[Ru(C6H8N3O2)(H2O)3]2+ (solvent: water), octahedral, doublet, ligand bound by 1 amine N, 1 carboxyl O and 1 ring N, protonated at ring N; ligand, in any protonation state: L-histidinate by B3LYP-D4/C-PCM with 12 explicit outer waters => mean bond length from Ru to the ligand's ring N 2.016 Å, mean bond length from Ru to the ligand's carboxyl O 2.025 Å, mean bond length from Ru to the ligand's amine N 2.068 Å, mean bond length from Ru to water 2.092 Å, number of hydrogen bonds donated to the outer waters 8, number of hydrogen bonds accepted from the outer waters 3